| crystal | symmetry | case | theory | remark | result | expt. |
|---|---|---|---|---|---|---|
| Sn3IrCa3 | P-1 | - | r2SCAN | - | near-Fermi-level density of states (DOS, window half-width ≈ 0.4 eV) 0.406 states/eV per atom | - |
| WMoZrO8 | Cc | - | SCAN | - | median photon energy hν for optical transitions 7.128 eV | - |
| Zr10MnSb5 | C2 | neutral Zr vacancy (15-fold site), 32-atom cell | r2SCAN+rVV10 | - | near-Fermi-level density of states (DOS, window half-width ≈ 0.4 eV) 0.776 states/eV per atom; near-EF spin polarization 1.08 %; net spin magnetisation per cell 6.099 μ_B; maximum local spin moment 3.741 μ_B | - |
| Cu4Au (110) surface | I4/mmm | 7.7 Å film | EAM (force field) | - | surface formation energy 1.40 J/m2 | Cu0.8Au0.2 (alloy): mean surface energy = 1.16 J/m² (1123 K) |
| In4CuPd2 | R-3m | neutral indium-site vacancy (6-fold site), 28-atom cell, from the pure elements | r2SCAN | - | defect formation enthalpy ΔHf 2.05 eV | - |
| TlK2SbCl6 | R3 | neutral potassium-site vacancy (site 1 of 2), 30-atom cell | HSE06 | doubtful | net spin magnetisation per cell 0.500 μ_B; maximum local spin moment 0.130 μ_B | - |
| Sn3Au3In | R-3 | - | r2SCAN | - | V/N 25.0 Å³/atom | - |
| GaBiO2S | P4mm | phosphorus on the sulfur site, 1 in 6 | r2SCAN | - | substitution energy 2.61 eV | - |